Relaxed structures from a DFT study of W at the Σ19 (331)[1-10] symmetric tilt grain boundary in fcc Cu

They can include metastable forms and reference structures, such as a clean host or a free molecule. Learned potentials proposed many of the starting structures, and made any amorphous part.

A bicrystal and its third vector (Cu223W), relaxed in r2SCAN:
224
Lattice="10.1135 0 0.0001 5.0567 11.0209 0.0086 0.0001 0.0182 23.3976" pbc="T T T"
Cu 6.318 10.597 0.045
Cu 8.848 10.6 0.047
Cu 11.377 10.6 0.047
Cu 13.907 10.597 0.045
Cu 3.791 7.376 0.922
Cu 6.32 7.377 0.922
Cu 8.847 7.372 0.923
Cu 11.378 7.372 0.923
Cu 2.525 1.456 1.106
Cu 5.055 1.456 1.105
Cu 7.586 1.456 1.106
Cu 10.112 1.46 1.105
Cu 3.791 3.485 1.717
Cu 6.319 3.485 1.717
Cu 8.848 3.486 1.724
Cu 11.376 3.486 1.725
Cu 5.055 9.277 1.766
Cu 7.585 9.278 1.766
Cu 10.112 9.273 1.755
Cu 12.64 9.278 1.766
Cu 5.055 5.634 2.3
Cu 7.582 5.634 2.304
Cu 10.112 5.637 2.3
Cu 12.642 5.634 2.304
Cu 1.262 0.13 2.723
Cu 3.792 0.131 2.721
Cu 6.318 0.131 2.721
Cu 8.849 0.13 2.723
Cu 3.794 7.704 3.335
Cu 6.317 7.704 3.335
Cu 8.847 7.701 3.334
Cu 11.377 7.701 3.335
Cu 2.528 2.155 3.475
Cu 5.055 2.159 3.473
Cu 7.582 2.155 3.476
Cu 10.112 2.151 3.481
Cu 3.791 4.243 4.097
Cu 6.319 4.243 4.098
Cu 8.85 4.241 4.097
Cu 11.374 4.241 4.097
Cu 5.055 9.696 4.287
Cu 7.583 9.692 4.285
Cu 10.112 9.69 4.27
Cu 12.641 9.692 4.285
Cu 10.112 6.249 4.9
Cu 5.055 6.257 4.908
Cu 7.581 6.251 4.901
Cu 12.643 6.251 4.901
Cu 3.789 0.686 5.14
Cu 6.322 0.686 5.14
Cu 1.266 0.687 5.151
Cu 8.844 0.687 5.151
Cu 5.055 2.739 5.837
Cu 2.522 2.75 5.841
Cu 7.588 2.75 5.841
Cu 3.791 8.259 5.848
Cu 6.32 8.259 5.848
Cu 8.847 8.253 5.839
Cu 11.377 8.253 5.839
Cu 10.112 2.74 5.85
Cu 3.797 4.793 6.539
Cu 6.313 4.793 6.539
Cu 8.847 4.802 6.535
Cu 11.377 4.802 6.535
Cu 5.055 10.258 6.789
Cu 7.582 10.255 6.792
Cu 10.112 10.252 6.773
Cu 12.642 10.255 6.792
Cu 5.055 6.822 7.407
Cu 7.575 6.81 7.39
Cu 10.112 6.815 7.39
Cu 12.649 6.81 7.39
Cu 1.259 1.247 7.599
Cu 8.851 1.247 7.599
Cu 3.782 1.258 7.578
Cu 6.328 1.259 7.578
Cu 2.523 3.338 8.214
Cu 5.055 3.334 8.216
Cu 7.587 3.338 8.214
Cu 10.112 3.34 8.212
Cu 6.314 8.814 8.369
Cu 8.834 8.786 8.36
Cu 11.39 8.786 8.36
Cu 13.91 8.814 8.369
Cu 3.794 5.353 8.957
Cu 6.316 5.353 8.957
Cu 8.845 5.36 8.951
Cu 11.378 5.36 8.951
W 10.112 10.842 9.39
Cu 5.055 10.878 9.406
Cu 7.553 10.879 9.426
Cu 12.671 10.879 9.426
Cu 5.055 7.227 9.917
Cu 7.572 7.221 9.908
Cu 10.112 7.21 9.913
Cu 12.652 7.221 9.908
Cu 1.252 2.033 9.98
Cu 3.777 2.035 9.983
Cu 6.334 2.035 9.983
Cu 8.858 2.033 9.98
Cu 2.52 4.077 10.597
Cu 5.055 4.064 10.601
Cu 7.59 4.078 10.597
Cu 10.112 4.075 10.594
Cu 6.313 9.114 10.804
Cu 8.834 9.076 10.824
Cu 11.389 9.076 10.824
Cu 13.911 9.114 10.804
Cu 1.26 0.423 11.749
Cu 3.794 0.414 11.745
Cu 6.316 0.414 11.745
Cu 8.85 0.423 11.749
Cu 3.79 5.955 11.66
Cu 6.32 5.955 11.66
Cu 8.848 5.961 11.666
Cu 11.376 5.961 11.666
Cu 3.784 3.679 12.63
Cu 6.326 3.679 12.63
Cu 8.848 3.669 12.624
Cu 11.376 3.669 12.624
Cu 5.055 9.579 12.82
Cu 7.577 9.584 12.822
Cu 10.112 9.576 12.82
Cu 12.647 9.584 12.822
Cu 3.787 7.555 13.434
Cu 6.324 7.555 13.434
Cu 8.846 7.555 13.438
Cu 11.379 7.555 13.438
Cu 2.527 1.763 13.467
Cu 5.055 1.769 13.461
Cu 7.584 1.763 13.467
Cu 10.112 1.764 13.459
Cu 2.524 5.406 14.024
Cu 5.055 5.412 14.006
Cu 7.587 5.406 14.024
Cu 10.112 5.404 14.012
Cu 6.321 10.915 14.427
Cu 8.849 10.915 14.43
Cu 11.375 10.915 14.43
Cu 13.903 10.915 14.427
Cu 3.794 3.34 15.039
Cu 6.317 3.339 15.039
Cu 8.851 3.339 15.039
Cu 11.374 3.339 15.039
Cu 5.055 8.886 15.189
Cu 7.587 8.889 15.189
Cu 10.112 8.889 15.189
Cu 12.637 8.889 15.189
Cu 3.789 6.798 15.812
Cu 6.321 6.798 15.812
Cu 8.85 6.798 15.816
Cu 11.375 6.798 15.816
Cu 2.528 1.353 15.99
Cu 5.055 1.35 15.992
Cu 7.583 1.352 15.99
Cu 10.112 1.352 15.985
Cu 2.527 4.783 16.616
Cu 5.055 4.789 16.617
Cu 7.584 4.783 16.616
Cu 10.112 4.787 16.619
Cu 6.322 10.357 16.848
Cu 13.902 10.357 16.848
Cu 8.848 10.358 16.856
Cu 11.377 10.358 16.856
Cu 3.792 2.787 17.553
Cu 6.319 2.787 17.553
Cu 8.85 2.786 17.552
Cu 11.375 2.786 17.552
Cu 5.056 8.298 17.555
Cu 7.587 8.296 17.552
Cu 10.112 8.299 17.555
Cu 12.638 8.296 17.552
Cu 3.79 6.238 18.255
Cu 6.322 6.238 18.255
Cu 8.848 6.237 18.256
Cu 11.377 6.237 18.256
Cu 2.528 0.787 18.49
Cu 5.056 0.786 18.493
Cu 7.584 0.787 18.49
Cu 10.112 0.783 18.486
Cu 2.526 4.222 19.117
Cu 5.056 4.222 19.119
Cu 7.585 4.223 19.117
Cu 10.112 4.221 19.118
Cu 6.321 9.796 19.289
Cu 8.849 9.796 19.298
Cu 11.376 9.796 19.298
Cu 13.904 9.796 19.289
Cu 5.056 7.705 19.92
Cu 7.587 7.708 19.919
Cu 10.112 7.707 19.92
Cu 12.638 7.708 19.919
Cu 1.263 2.228 20.063
Cu 3.791 2.23 20.065
Cu 6.32 2.23 20.065
Cu 8.849 2.228 20.063
Cu 3.789 5.683 20.681
Cu 6.322 5.683 20.681
Cu 8.85 5.683 20.682
Cu 11.375 5.683 20.682
Cu 2.528 0.166 21.093
Cu 5.056 0.168 21.099
Cu 7.584 0.166 21.093
Cu 10.112 0.166 21.092
Cu 2.526 3.803 21.63
Cu 5.056 3.805 21.632
Cu 7.585 3.803 21.63
Cu 10.112 3.801 21.631
Cu 6.319 9.038 21.666
Cu 8.85 9.038 21.674
Cu 11.375 9.038 21.674
Cu 13.906 9.038 21.666
Cu 5.056 7.012 22.295
Cu 7.585 7.016 22.294
Cu 10.112 7.012 22.298
Cu 12.64 7.016 22.294
Cu 1.265 1.903 22.479
Cu 3.791 1.908 22.482
Cu 6.321 1.908 22.482
Cu 8.847 1.903 22.479
Cu 3.79 5.127 23.346
Cu 6.322 5.127 23.346
Cu 8.847 5.124 23.347
Cu 11.378 5.124 23.347
